Calculated properties

r2SCAN on HSE06 geometries gives Sc on Hf's site next to Ta on Hf's site in HfZrO4 [Pc] (polar orthorhombic phase, Hf and Zr in alternate (001) planes, charge +1, spin 1/2, about C1 symmetry, nucleus: Ta with 7 O at 1.92 to 2.24 Å, part of the defect, 4.35 Å from the atom with the most spin) (remark: transition-metal guests' couplings missed their lab check; the isotropic part lacks core polarization; in a test radical the isotropic part was over 25% off the all-electron value) an axial ¹⁸¹Ta hyperfine coupling b (A∥ = a + 2b) of 0.89 MHz. HSE06 gives Ca on Zr's site next to Ta on Zr's site in monoclinic ZrO2 [P21/c] (charge 0, spin 1/2, about C1 symmetry, nucleus: Ta with 7 O at 1.85 to 2.27 Å, part of the defect, 4.4 Å from the atom with the most spin) (remark: transition-metal guests' couplings missed their lab check; this charge is never the stable one; the isotropic part lacks core polarization; in a test radical the isotropic part was over 25% off the all-electron value) an axial ¹⁸¹Ta hyperfine coupling b (A∥ = a + 2b) of -0.09 MHz.